Simulation summary

Sr2LaTaO6 in C2/m
functional: WC
remark: doubtful: it includes the strain energy of another functional's geometry
ΔE_f: -3.14 eV/atom

TiRuAl6 in P4/mmm
functional: PBEsol
ΔE_f: -0.36 eV/atom

ordered Ta2.5Nb0.5Si2 in P4/m
functional: PET-OMat-S (machine-learned potential)
ΔE_f: -0.58 eV/atom

Ca2AuAl7 in P-4m2
functional: AM05
remark: doubtful: it includes the strain energy of another functional's geometry
ΔE_f: -0.27 eV/atom

ordered Zr0.5Ti0.5VS4 in C2/m
functional: OFR2
remark: doubtful: it includes the strain energy of another functional's geometry
ΔE_f: -1.25 eV/atom

Ca2La4Ge2ON in I4/mmm
functional: LDA
remark: doubtful: it includes the strain energy of another functional's geometry
ΔE_f: -1.34 eV/atom

ScCuOTe in P4/nmm
functional: SCAN+rVV10
ΔE_f: -1.88 eV/atom

MgPtCuIn in F-43m
functional: PBEsol
ΔE_f: -0.40 eV/atom

ordered Cd0.25Hg0.75S0.25Te0.75 in Amm2
functional: OFR2
ΔE_f: -0.25 eV/atom

LiRbKAs in F-43m
functional: PBEsol
ΔE_f: -0.09 eV/atom

AgHg2GaSe3S in Cm
functional: LDA
ΔE_f: -0.35 eV/atom

AgHg2InSe2S2 in Fmm2
functional: MACE-MPA-0+D3(BJ) (machine-learned potential)
ΔE_f: -0.31 eV/atom

Mg2TiGeSe6 in R3
functional: r²SCAN
ΔE_f: -0.93 eV/atom

In2Ga4AlP7 in Imm2
functional: PBEsol
ΔE_f: -0.36 eV/atom

LaAuS2 in Pnnm
functional: r²SCAN
ΔE_f: -1.62 eV/atom

W2B3 in Imm2
functional: PET-OMat-S (machine-learned potential)
ΔE_f: -0.28 eV/atom